Computed values

TaNb2Te5 (space group C2/m) by rev-vdW-DF2 => V/N 26.3 Å³ per atom
Ba3IrO5 (space group Pnnm) by r2SCAN => V/N 16.7 Å³ per atom